Compound; Symmetry; Functional; Remark; Formation energy referenced to the R-3m phases of Sb2Te3 and Bi2Te3 [meV/atom]
BiSbTe3; P2/m; HSE06+D3(BJ); doubtful: it includes the strain energy of another functional's geometry; 2.422
Bi3SbTe6; Pm; LDA; -; 1.633